According to r²SCAN, a dilute S impurity in HfNb3C4 (Pm-3m, no. 221) has a C-site substitutional solution enthalpy of S of -0.02 eV, a solution energy of S on the C site at saturation of 1.57 eV and a misfit volume of substitutional sulfur on the carbon sublattice of 11.6 Å³.
According to r²SCAN, a dilute S impurity in cubic TiC has a C-site substitutional solution enthalpy of S of -1.48 eV, a solution energy of S on the C site at saturation of 1.25 eV and a misfit volume of substitutional sulfur on the carbon sublattice of 9.4 Å³.